First-principles data

Formula & Space group & Functional & Result \\
\hline
Hf3TeSe6 & P2_1/m & r2SCAN+rVV10 & atomic volume 25.4 Å^3/atom \\
lithium copper oxide (Li5CuO3) & P2/m & r2SCANh & calculated VBM–CBM gap 2.70 eV \\